Computed values

Formula & Case & Theory & Remark & Core-level Si 2p binding-energy shift (relative to the mean line inside the Si) [eV] \\
\hline
SiO$_2$ on (111) silicon & Si atom (bonded to 1 H at 1.48 Å, 2 O at 1.64 to 1.65 Å and 1 Si at 2.34 Å; 1.4 Å into the amorphous SiO2 from the interface) in a stack & HSE06 ΔSCF & atoms' shifts narrowly missed their lab check; one small model of the interface; the frozen core made Si's shifts 12% too large in test molecules; includes this model's interface dipole & 2.08 \\